## Zn3Pd4Ca2 in #64
r²SCAN results
abs. cross section per particle volume (small sphere in water, 400–700 nm): 24 μm²/μm³
abs. cross section per particle volume (small sphere in water, 700–1350 nm): 4.8 μm²/μm³

## AlAu4Y2Si3 in #115
r²SCAN results
abs. cross section per particle volume (small sphere in water, 400–700 nm): 13 μm²/μm³
abs. cross section per particle volume (small sphere in water, 700–1350 nm): 6.4 μm²/μm³